First-principles data

RPBE run on Ni at a Cu site of the [001] Σ5 (310) symmetric tilt grain boundary in θ-CuAl₂, 0.91 nm² per solute atom (remark: not checked against measurements) finished: segregation energy from a substitutional site in bulk CuAl2 (negative if bound) (most stable site) = -0.05 eV